In5As2Sb3 in I-4m2, (100) surface, 9.2 Å film by DFT (LDA) → conduction band minimum below the vacuum level 4.25 eV
(010) monoclinic HfTi2Si3C6 surface in Cm, No. 8, 4.8 Å film by DFT-PBE → conduction band minimum below the vacuum level 4.13 eV
Cd3Se2S in Imm2, (100) surface, 6.5 Å film by DFT-r2SCAN → conduction band minimum below the vacuum level 4.07 eV
(11-20) trigonal Al2BAs3 surface in P3m1, No. 156, 9.5 Å film by DFT-PBEsol → conduction band minimum below the vacuum level 4.50 eV
SnSi2N4 in P21/m, (010) surface, 7.6 Å film by DFT-PBEsol → conduction band minimum below the vacuum level 5.50 eV
Tl2ZnGeSe4 in I-42m, (100) surface, 11.9 Å film by HSE06@PBE → conduction band minimum below the vacuum level 4.84 eV
(100) tetragonal lanthanum aluminate surface in I4/mcm, No. 140, 5.4 Å film by DFT-PBE → conduction band minimum below the vacuum level 2.09 eV
LaBO3, (010) film, about 8 Å thick by WC → conduction band minimum below the vacuum level 2.36 eV
(110) elpasolite-type Cs2AgInF6 surface, 9.6 Å film by DFT-PBEsol → conduction band minimum below the vacuum level 3.94 eV
(0001) corundum-type indium oxide surface, 9.7 Å film by DFT-PBE → conduction band minimum below the vacuum level 5.03 eV; vs observed: In2O3 (Ia-3): electron affinity = 4.45 eV
(11-20) trigonal ordered CdS0.5Se0.5 surface in P3m1, No. 156, 8.4 Å film by AM05 → conduction band minimum below the vacuum level 4.11 eV
GaAlO3, film with its surfaces parallel to the (100) planes, about 12 Å thick (on the ordered crystal's own axes) by DFT-PBEsol → conduction band minimum below the vacuum level 3.71 eV